Calculations on Cu₂Y₂Zn₂As₃P (Cm) ((001) plane strained biaxially by -1%) with PET-OMAD-S (machine-learned potential) yield an energy relative to the unstrained cell of 1.034 meV/atom and a mean in-plane stress, positive in tension of -0.927 GPa.
Calculations on WC-type ZrS ((101̄0) plane strained biaxially by -1%) with HISS yield an energy relative to the unstrained cell of 3.453 meV/atom and a mean in-plane stress, positive in tension of -3.201 GPa.
Calculations on Ga₂NAs (P3m1) ((112̄0) plane strained biaxially by +1%) with PBEsol yield an energy relative to the unstrained cell of 1.540 meV/atom and a mean in-plane stress, positive in tension of 1.644 GPa.
With r2SCAN, we obtain for Al₃AsSb₂ (P3m1) ((0001) in-plane biaxial strain of -2.4%, no out-of-plane cell relaxation) an energy relative to the unstrained cell of 15.46 meV/atom and a mean in-plane stress, positive in tension of -3.975 GPa.
Calculations on cubic BP ((111) in-plane biaxial strain of -3.6%, no out-of-plane cell relaxation) with PBEsol yield an energy relative to the unstrained cell of 49.05 meV/atom and a mean in-plane stress, positive in tension of -19.59 GPa.
With GFN1-xTB (tight binding), we obtain for LiAg3I4 (I-42m) (+2% biaxial strain in the (001) plane) an energy relative to the unstrained cell of 2.280 meV/atom and a mean in-plane stress, positive in tension of 0.548 GPa.
With PBEsol, we obtain for half-Heusler PtHfGe (F4̄3m) ((111) plane strained biaxially by +0.8%) an energy relative to the unstrained cell of 1.853 meV/atom and a mean in-plane stress, positive in tension of 2.309 GPa.
With MACE-MPA-0 (machine-learned potential), we obtain for fcc Ca (uniaxial [111] strain of +3%) an energy relative to the unstrained cell of 4.252 meV/atom and a uniaxial stress, positive in tension of 1.051 GPa.
Calculations on In₄TeSe₂S (Cm) ((100) plane strained biaxially by -3%) with LDA yield an energy relative to the unstrained cell of 13.73 meV/atom and a mean in-plane stress, positive in tension of -2.647 GPa.
Calculations on ordered Cd₀.₇₅Hg₀.₂₅Te (R3m) (uniaxial [11̄00] strain of +2.25%) with PBEsol yield an energy relative to the unstrained cell of 2.175 meV/atom and a uniaxial stress, positive in tension of 0.920 GPa.
With LDA, we obtain for InLaTe₂ (R3m) (uniaxial [112̄0] strain of -1%) an energy relative to the unstrained cell of 0.317 meV/atom and a uniaxial stress, positive in tension of -0.281 GPa.
Calculations on SnGe7Si4 (P1) (+0.8% biaxial strain in the (001) plane) with PBEsol yield an energy relative to the unstrained cell of 1.534 meV/atom and a mean in-plane stress, positive in tension of 1.337 GPa.
Calculations on Zn₃Cd₄S₅Te₂ (R3m) ((0001) plane strained biaxially by -1%) with PBEsol yield an energy relative to the unstrained cell of 1.455 meV/atom and a mean in-plane stress, positive in tension of -0.955 GPa.
With r2SCAN+D3(BJ)-ATM, we obtain for In₂Ca₂S₅ (P3̄m1) ((0001) plane strained biaxially by -1.6%) an energy relative to the unstrained cell of 4.134 meV/atom and a mean in-plane stress, positive in tension of -1.690 GPa.
Calculations on ordered Ge₀.₇₅Si₀.₂₅ (P3m1) ((0001) plane strained biaxially by +1%) with Tersoff (force field) yield an energy relative to the unstrained cell of 2.589 meV/atom and a mean in-plane stress, positive in tension of 1.861 GPa.
With PET-MAD-S 1.6+D3(BJ) (machine-learned potential), we obtain for monoclinic NbAlO₄ ((001) plane strained biaxially by -1%) an energy relative to the unstrained cell of 2.936 meV/atom and a mean in-plane stress, positive in tension of -4.087 GPa.
Calculations on InCl (Cmcm) (-0.75% biaxial strain in the (001) plane) with PBEsol yield an energy relative to the unstrained cell of 0.195 meV/atom and a mean in-plane stress, positive in tension of -0.154 GPa.
Calculations on palmierite-type Nb₂Ba₃O₈ ((101̄0) plane strained biaxially by -1%) with PBEsol yield an energy relative to the unstrained cell of 1.556 meV/atom and a mean in-plane stress, positive in tension of -1.482 GPa.
With PBEsol, we obtain for AuLaSe₂ (C2/m) ((001) plane strained biaxially by -3%) an energy relative to the unstrained cell of 8.038 meV/atom and a mean in-plane stress, positive in tension of -1.524 GPa.
Calculations on beta-GaS (P63/mmc) (-1.5% uniaxial strain along [0001]) with LDA yield an energy relative to the unstrained cell of 0.672 meV/atom and a uniaxial stress, positive in tension of -0.496 GPa.
Calculations on Bi₄SnS₇ (P3̄m1) (uniaxial [112̄0] strain of -1.2%) with rVV10 yield an energy relative to the unstrained cell of 0.817 meV/atom and a uniaxial stress, positive in tension of -0.823 GPa.
Calculations on Al₂In₃P₃As₂ (Imm2) ((001) plane strained biaxially by +1%) with GFN1-xTB (tight binding) yield an energy relative to the unstrained cell of 0.947 meV/atom and a mean in-plane stress, positive in tension of 0.613 GPa.
With r2SCAN+D4, we obtain for RbO₂Cl (Cmcm) ((001) plane strained biaxially by +1%) an energy relative to the unstrained cell of 0.524 meV/atom and a mean in-plane stress, positive in tension of 0.426 GPa.
Calculations on Ge₂N₂O (Cmc2₁) (+3% strain along [010], no Poisson relaxation) with r2SCAN yield an energy relative to the unstrained cell of 6.370 meV/atom and a uniaxial stress, positive in tension of 5.026 GPa.
With MACE-MPA-0 (machine-learned potential), we obtain for atokite (SnPd₃) ((110) in-plane biaxial strain of +3%, no out-of-plane cell relaxation) an energy relative to the unstrained cell of 29.00 meV/atom and a mean in-plane stress, positive in tension of 8.596 GPa.
With MACE-MPA-0 (machine-learned potential), we obtain for Al₂FeMn (P4/mmm) ((100) plane strained biaxially by +2%) an energy relative to the unstrained cell of 4.722 meV/atom and a mean in-plane stress, positive in tension of 3.053 GPa.
With PBEsol, we obtain for chalcopyrite BeGeN₂ ((100) plane strained biaxially by -0.8%) an energy relative to the unstrained cell of 1.514 meV/atom and a mean in-plane stress, positive in tension of -2.837 GPa.
Calculations on NbScO₄ (Cmc2₁) ((001) plane strained biaxially by +2.4%) with r2SCAN yield an energy relative to the unstrained cell of 12.26 meV/atom and a mean in-plane stress, positive in tension of 6.289 GPa.
With WC, we obtain for Sc₂O₂S (P3̄m1) ((0001) in-plane biaxial strain of +3%, no out-of-plane cell relaxation) an energy relative to the unstrained cell of 23.79 meV/atom and a mean in-plane stress, positive in tension of 8.901 GPa.
With MACE-MPA-0 (machine-learned potential), we obtain for dhcp Pd (uniaxial [112̄0] strain of +1.6%) an energy relative to the unstrained cell of 1.351 meV/atom and a uniaxial stress, positive in tension of 1.636 GPa.
Calculations on ScAlN2 (P3m1) (+1% biaxial strain in the (11-20) plane) with PET-MAD-S 1.6 (machine-learned potential) yield an energy relative to the unstrained cell of 2.173 meV/atom and a mean in-plane stress, positive in tension of 2.785 GPa.
With r2SCAN, we obtain for ordered GaP₀.₆Sb₀.₄ (R3m) (uniaxial [112̄0] strain of -0.8%) an energy relative to the unstrained cell of 0.537 meV/atom and a uniaxial stress, positive in tension of -0.921 GPa.